| Crystal | Symmetry | Case | Method | Remark | Result |
|---|---|---|---|---|---|
| c-BAs | - | K<sub>B</sub> | G0W0@r2SCAN + r2SCAN relaxation energies | not converged with the cell's size; not checked against measurements | ε(0/−1) − E<sub>v</sub> 1.17 eV; ε(−1/−2) − E<sub>v</sub> 1.71 eV |
| Al<sub>7</sub>BN<sub>8</sub> | Cm, monoclinic | Bi<sub>B</sub>, chemically ordered alloy | r2SCAN with HSE06 band edges | spin-orbit coupling matters here, and is left out; the host's gap may be too narrow | ε(+2/+1) − E<sub>v</sub> 1.38 eV; E<sub>c</sub> − ε(+2/+1) 3.70 eV; ε(+1/0) − E<sub>v</sub> 2.00 eV; E<sub>c</sub> − ε(+1/0) 3.09 eV; ε(0/−2) − E<sub>v</sub> 4.33 eV; E<sub>c</sub> − ε(0/−2) 0.76 eV |